r²SCAN+rVV10 predicts that ordered Mg₀.₂Hg₀.₈Te (space group I-4m2) (anion: Te) has a hydrolysis energy (forming H₂Te) of -0.59 eV per H₂O. r²SCAN+rVV10 gives Ag3Hg2In3Te8 (space group P-4) (anion: Te) a hydrolysis energy (forming H₂Te) of 0.34 eV per H₂O.